Task: estimate the GAM result for the neutral Pd vacancy in PdNi3GeSi3 [Pm, monoclinic] (32-atom supercell, elemental reference states) (remark: doubtful: it includes the strain energy of another functional's geometry).
Answer: E_f 2.66 eV